Computed values

| Crystal | Symmetry | Theory | Result |
|---|---|---|---|
| Ca₄YIn₅ | P4/mmm | DFT-PBEsol | elastic constant C33 60.11 GPa; elastic constant C44 42.64 GPa; Poisson's ratio (Hill average) 0.273 |
| Sr₂SnPbH₁₂ | R3̄ | DFT (LDA) | elastic constant C33 138.7 GPa; elastic constant C44 10.06 GPa; highest zone-centre vibration of the computed cell 1539 cm⁻¹; Poisson's ratio (Hill average) 0.236; longitudinal speed of sound in a polycrystal 3.500 km/s; transverse speed of sound in a polycrystal 2.058 km/s |
| LaY₅Al₄ | P4/mmm | DFT-PBEsol | elastic constant C33 65.85 GPa; elastic constant C44 56.30 GPa; Poisson's ratio (Hill average) 0.235; longitudinal speed of sound in a polycrystal 4.609 km/s; transverse speed of sound in a polycrystal 2.713 km/s; elastic Debye temperature 307.4 K |
| Ti₆CuGa₂ | P6̄2m | DFT-PBEsol | elastic constant C33 192.1 GPa; elastic constant C44 72.61 GPa; Poisson's ratio (Hill average) 0.292; longitudinal speed of sound in a polycrystal 6.169 km/s; transverse speed of sound in a polycrystal 3.345 km/s; elastic Debye temperature 443.7 K |
| Nb6WPt | I4/mmm | DFT-PBEsol | elastic constant C33 318.6 GPa; elastic constant C44 74.34 GPa; Poisson's ratio (Hill average) 0.350; longitudinal speed of sound in a polycrystal 5.208 km/s; transverse speed of sound in a polycrystal 2.501 km/s; elastic Debye temperature 325.9 K |
| Sc₃Ru₃Ge₂Si | P6̄2m | DFT-PBEsol | elastic constant C33 215.8 GPa; elastic constant C44 118.6 GPa; Poisson's ratio (Hill average) 0.254; longitudinal speed of sound in a polycrystal 6.348 km/s; transverse speed of sound in a polycrystal 3.647 km/s; elastic Debye temperature 484.3 K |
| Sc₃HfPd₄ | R3̄m | DFT-PBEsol | elastic constant C33 186.2 GPa; elastic constant C44 38.71 GPa; Poisson's ratio (Hill average) 0.354; longitudinal speed of sound in a polycrystal 4.583 km/s; transverse speed of sound in a polycrystal 2.179 km/s; elastic Debye temperature 280.7 K |
| CaMg₄Ag₂ | P4₂/mnm | DFT-PBEsol | elastic constant C33 75.41 GPa; elastic constant C44 33.92 GPa; Poisson's ratio (Hill average) 0.287; longitudinal speed of sound in a polycrystal 4.538 km/s; transverse speed of sound in a polycrystal 2.479 km/s; elastic Debye temperature 292.1 K |
| CaCuBi | P6₃mc | DFT-PBEsol | elastic constant C33 61.34 GPa; elastic constant C44 43.43 GPa; Poisson's ratio (Hill average) 0.235; longitudinal speed of sound in a polycrystal 3.650 km/s; transverse speed of sound in a polycrystal 2.147 km/s; elastic Debye temperature 249.3 K |
| Pd₄Cu₅ | I4/mmm | DFT-PBEsol | elastic constant C33 205.3 GPa; elastic constant C44 88.92 GPa; Poisson's ratio (Hill average) 0.368; longitudinal speed of sound in a polycrystal 4.877 km/s; transverse speed of sound in a polycrystal 2.228 km/s; elastic Debye temperature 318.8 K |
| HfCuGeSi | P4/nmm | DFT-PBEsol | elastic constant C33 204.0 GPa; elastic constant C44 107.3 GPa; Poisson's ratio (Hill average) 0.244; longitudinal speed of sound in a polycrystal 5.267 km/s; transverse speed of sound in a polycrystal 3.066 km/s; elastic Debye temperature 406.8 K |
| MgAgBi | P4/nmm | DFT-PBEsol | elastic constant C33 82.06 GPa; elastic constant C44 4.82 GPa; Poisson's ratio (Hill average) 0.413; longitudinal speed of sound in a polycrystal 2.883 km/s; transverse speed of sound in a polycrystal 1.110 km/s; elastic Debye temperature 131.7 K |
| Ti3Ru2 | P4/mmm | DFT-PBEsol | elastic constant C33 310.4 GPa; elastic constant C44 88.33 GPa; Poisson's ratio (Hill average) 0.285; longitudinal speed of sound in a polycrystal 6.440 km/s; transverse speed of sound in a polycrystal 3.531 km/s; elastic Debye temperature 479.8 K |
| Fr4K2ICl5 | P-3m1 | DFT (r2SCAN) | elastic constant C33 20.12 GPa; elastic constant C44 11.00 GPa; energy of mixing from Fr2KI3 and Fr2KCl3 in the P-3m1 structure 3.668 meV/atom; Poisson's ratio (Hill average) 0.308; longitudinal speed of sound in a polycrystal 2.331 km/s; transverse speed of sound in a polycrystal 1.227 km/s |
| TiTa2Ru6Al3 | P-3m1 | DFT-PBEsol | elastic constant C33 407.8 GPa; elastic constant C44 120.5 GPa; Poisson's ratio (Hill average) 0.292 |
| Sc₃O | R3̄c | DFT-PBEsol | elastic constant C33 179.9 GPa; elastic constant C44 57.95 GPa; Poisson's ratio (Hill average) 0.267; longitudinal speed of sound in a polycrystal 6.662 km/s; transverse speed of sound in a polycrystal 3.758 km/s; elastic Debye temperature 482.4 K |
| Ti₆CuAl₂ | P6̄2m | DFT-PBEsol | elastic constant C33 198.7 GPa; elastic constant C44 66.92 GPa; highest zone-centre vibration of the computed cell 378.8 cm⁻¹; Poisson's ratio (Hill average) 0.288; longitudinal speed of sound in a polycrystal 6.727 km/s; transverse speed of sound in a polycrystal 3.672 km/s |
| Mg₄IrRhGe₂ | P6̄m2 | DFT-PBEsol | elastic constant C33 138.8 GPa; elastic constant C44 59.31 GPa; Poisson's ratio (Hill average) 0.258; longitudinal speed of sound in a polycrystal 5.306 km/s; transverse speed of sound in a polycrystal 3.032 km/s; elastic Debye temperature 389.1 K |
| CaNiCu₄ | P6̄m2 | HSE03 | elastic constant C33 177.6 GPa; elastic constant C44 46.27 GPa; Poisson's ratio (Hill average) 0.298 |
| GaAl₃As₃Bi | R3m | DFT (r2SCAN) | elastic constant C33 131.6 GPa; elastic constant C44 35.04 GPa; Poisson's ratio (Hill average) 0.250; longitudinal speed of sound in a polycrystal 4.909 km/s; transverse speed of sound in a polycrystal 2.835 km/s; elastic Debye temperature 320.7 K |
| SrMnF₆ | R3̄m | PBEsol+U | elastic constant C33 155.6 GPa; elastic constant C44 27.08 GPa; largest spin moment on one atom 2.829 μB; Poisson's ratio (Hill average) 0.324; longitudinal speed of sound in a polycrystal 4.878 km/s; transverse speed of sound in a polycrystal 2.490 km/s |
| Ir₃Rh₃Pt | R3̄ | DFT-PBEsol | elastic constant C33 628.3 GPa; elastic constant C44 172.5 GPa; Poisson's ratio (Hill average) 0.261; longitudinal speed of sound in a polycrystal 5.645 km/s; transverse speed of sound in a polycrystal 3.212 km/s; elastic Debye temperature 441.7 K |
| HfZr7N8 | P-6m2 | DFT-PBEsol | elastic constant C33 551.6 GPa; elastic constant C44 127.2 GPa; Poisson's ratio (Hill average) 0.249 |
| Mg₄IrRh₃ | R3̄m | DFT-PBEsol | elastic constant C33 253.1 GPa; elastic constant C44 55.76 GPa; Poisson's ratio (Hill average) 0.295; longitudinal speed of sound in a polycrystal 5.093 km/s; transverse speed of sound in a polycrystal 2.745 km/s; elastic Debye temperature 372.8 K |
| ZrV₃C₄ | R3̄m | DFT-PBEsol | elastic constant C33 527.9 GPa; elastic constant C44 228.6 GPa; Poisson's ratio (Hill average) 0.224; longitudinal speed of sound in a polycrystal 9.476 km/s; transverse speed of sound in a polycrystal 5.651 km/s; elastic Debye temperature 874.4 K |
| RhNi₃Se₈ | P3̄m1 | r2SCAN+rVV10 | elastic constant C33 54.78 GPa; elastic constant C44 13.71 GPa; Poisson's ratio (Hill average) 0.298 |
| La4AgZn2Al | R-3m | DFT-PBEsol | elastic constant C33 104.1 GPa; elastic constant C44 19.95 GPa; Poisson's ratio (Hill average) 0.312; longitudinal speed of sound in a polycrystal 3.591 km/s; transverse speed of sound in a polycrystal 1.876 km/s; elastic Debye temperature 211.4 K |
| V₃Rh₂ | I4/mmm | DFT-PBEsol | elastic constant C33 310.1 GPa; elastic constant C44 78.91 GPa; Poisson's ratio (Hill average) 0.351; longitudinal speed of sound in a polycrystal 5.958 km/s; transverse speed of sound in a polycrystal 2.854 km/s; elastic Debye temperature 404.1 K |
| Ti₄SbN₂S | P6̄m2 | DFT-PBEsol | elastic constant C33 287.4 GPa; elastic constant C44 119.0 GPa; Poisson's ratio (Hill average) 0.285; longitudinal speed of sound in a polycrystal 6.992 km/s; transverse speed of sound in a polycrystal 3.832 km/s; elastic Debye temperature 541.8 K |
| Sc₃S₂ | R3̄m | DFT-PBEsol | elastic constant C33 154.8 GPa; elastic constant C44 51.66 GPa; Poisson's ratio (Hill average) 0.272; longitudinal speed of sound in a polycrystal 6.611 km/s; transverse speed of sound in a polycrystal 3.701 km/s; elastic Debye temperature 460.7 K |
| Ti₅Ru₄Rh | P4/mmm | DFT-PBEsol | elastic constant C33 413.3 GPa; elastic constant C44 89.05 GPa; Poisson's ratio (Hill average) 0.303; longitudinal speed of sound in a polycrystal 6.500 km/s; transverse speed of sound in a polycrystal 3.455 km/s; elastic Debye temperature 475.0 K |
| Sc₄ZrRu₅ | P4/mmm | DFT-PBEsol | elastic constant C33 287.1 GPa; elastic constant C44 51.62 GPa; Poisson's ratio (Hill average) 0.321; longitudinal speed of sound in a polycrystal 5.623 km/s; transverse speed of sound in a polycrystal 2.889 km/s; elastic Debye temperature 381.6 K |